DFT results

With optB88-vdW//rev-vdW-DF2, we obtain for atomic O adsorbed on Ru(0001) precovered with 2.5 acac per nm² (1.59 nm² cell, acac: acetylacetonate) (remark: the same calculation in rev-vdW-DF2 missed its lab check on clean surfaces; the clean surface's cell may differ in width) an E_ads − E_ads(clean surface), positive if weaker of -0.01 eV.
Calculations on substitutional magnesium in diamond cubic Si (charge +1, spin 3/2, about Td symmetry, nucleus: Si with 4 Si at 2.35 to 2.36 Å, 7.73 Å from the atom with the most spin, mean of 12 alike) with r2SCAN on HSE06 geometries (remark: a mean over unlike nuclei or directions; the isotropic part lacks core polarization) yield an isotropic HFCC of ²⁹Si of -2.16 MHz and an anisotropic ²⁹Si hyperfine constant b (A∥ = a + 2b) of -0.81 MHz.
With r2SCAN meta-GGA, we obtain for TiSi2 (space group Fddd, orthorhombic) (C54 crystal, b axis shortest and c longest, stretched parallel to [101], all but the axial stress relaxed) (remark: this method missed its lab check) a tensile σ_ideal (first true-stress peak) of 23.2 GPa and a theoretical strength as a fraction of the modulus of elasticity E of 0.104.
With r2SCAN meta-GGA, we obtain for the 11 O atoms (those within 4 Å of the defect) at an O vacancy (charge +2; the missing O was bonded to 1 In, 1 Ga and 1 Zn; nearest metals Ga at 2.0 Å, Zn at 2.1 Å, In at 2.3 Å, Ga at 2.6 Å and Ga at 3.3 Å) in low-density amorphous InGaZnO4 (5.53 g/cm³) (remark: not checked against measurements; a learned potential made the glass; includes a lasting rearrangement of the glass; without the cell's charged background, about 0.2 eV higher per unit of positive charge) an average O 1s XPS binding-energy shift (initial-state approximation, referenced to the same atoms without the defect) of 0.17 eV.